Calculations on the orthorhombic aluminum germanide Al5Ge (131) surface (Cmmm) with r2SCAN yield a surface formation energy of 0.75 J/m2.
With r2SCAN+rVV10, we obtain for the (10-17) surface of Ge2SeS (R3m) a surface formation energy of 0.36 J/m2.
Calculations on the tetragonal silver copper niobium telluride AgCu2NbTe4 (100) surface (P-42m) with r2SCAN yield a surface formation energy of 0.38 J/m2.
Calculations on the (011) surface of GdSc22CrTe12S24 (Pmm2) with r2SCAN+rVV10 (remark: may be polar) yield a surface formation energy of 0.71 J/m2.
With r2SCAN, we obtain for the tetragonal copper vanadium oxide CuV2O6 (100) surface (I-42d) a surface formation energy of 0.35 J/m2.
With r2SCAN+U+rVV10, we obtain for the (0001) surface of CuGa3O5 (P-6m2) a surface formation energy of 1.45 J/m2.
With PBEsol, we obtain for the cubic Na7O6P (111) surface (P213) (remark: may be polar) a surface formation energy of 0.55 J/m2.
With r2SCAN, we obtain for the t-NbLaO4 (101) surface a surface formation energy of 1.03 J/m2.
With r2SCAN+rVV10, we obtain for the orthorhombic terbium silver antimonide Tb5Ag2Sb (311) surface (Fmmm) a surface formation energy of 1.20 J/m2.
With r2SCAN, we obtain for the (100) surface of LaMnSi (Pnma) a surface formation energy of 1.28 J/m2.
Calculations on the monoclinic MoYCaLiO6 (10-1) surface (Pc) with r2SCAN yield a surface formation energy of 1.00 J/m2.
Calculations on the orthorhombic calcium tantalum oxide Ca2TaO4 (111) surface (Pbca) with r2SCAN yield a surface formation energy of 0.74 J/m2.
Calculations on the (021) surface of Na5VWSe8 (C2) with r2SCAN+rVV10 yield a surface formation energy of 0.25 J/m2.
With r2SCAN+rVV10, we obtain for the (114) surface of Zn2NF (I-42d) a surface formation energy of 1.06 J/m2.
Calculations on the (102) surface of Li3Zn4VS8 (P-4) with r2SCAN yield a surface formation energy of 0.43 J/m2.
Calculations on the (010) surface of ThB4O8 (Pnma) with r2SCAN yield a surface formation energy of 0.91 J/m2.
With r2SCAN, we obtain for the (314) surface of Ta3Re4Al (I4/mmm) a surface formation energy of 3.37 J/m2.
With r2SCAN, we obtain for the monoclinic magnesium osmium oxide Mg3Os2O8 (20-1) surface (C2/m) a surface formation energy of 1.08 J/m2.
With r2SCAN, we obtain for the (104) surface plane of tetragonal Mg4Ag3Tl intermetallic (P4/mmm) a surface formation energy of 0.76 J/m2.
Calculations on the (221) surface plane of tetragonal NiCu2Zn intermetallic (P4/mmm) (NM calculation) with r2SCAN yield a surface formation energy of 1.85 J/m2.
Calculations on the (109) surface plane of tetragonal Lu5Pd2Cu2 intermetallic (I4/mmm) with r2SCAN yield a surface formation energy of 1.21 J/m2.
Calculations on the orthorhombic mercury niobium oxide Hg2Nb2O7 (112) surface (Ima2) with r2SCAN yield a surface formation energy of 0.94 J/m2.
With r2SCAN, we obtain for the hexagonal Zn2Cu3RhCa6As6 (11-22) surface (P-62m) a surface formation energy of 0.89 J/m2.
Calculations on the triclinic Sb2TeSe3 (20-1) surface (P1) with r2SCAN+rVV10 yield a surface formation energy of 0.20 J/m2.
With r2SCAN, we obtain for the CsCl-type RhY (211) surface a surface formation energy of 1.48 J/m2.
Calculations on the orthorhombic scandium aluminum carbide ScAl3C3 (001) surface (Pnma) with r2SCAN+rVV10 yield a surface formation energy of 2.13 J/m2.
With r2SCAN+rVV10, we obtain for the monoclinic cadmium aluminum telluride Cd2Al2Te5 (20-1) surface (C2) a surface formation energy of 0.52 J/m2.
Calculations on the (331) surface of Mg9Ni7Sn8 (F-43m) (no spin) with r2SCAN yield a surface formation energy of 1.01 J/m2.
Calculations on the tetragonal lead tungsten molybdenum oxide Pb2WMoO8 (100) surface (I-4) with r2SCAN+rVV10 yield a surface formation energy of 0.64 J/m2.
Calculations on the trigonal aluminum chromium vanadium oxide Al5Cr2V5O18 (0001) surface (P-3) with r2SCAN (remark: may be polar) yield a surface formation energy of 1.67 J/m2.
Calculations on the (001) surface of Ba4La2Cu5TaO14 (P4/mbm) with r2SCAN yield a surface formation energy of 1.40 J/m2.
With r2SCAN, we obtain for the monoclinic barium rhodium selenide BaRh2Se4 (201) surface (P21/m) a surface formation energy of 0.54 J/m2.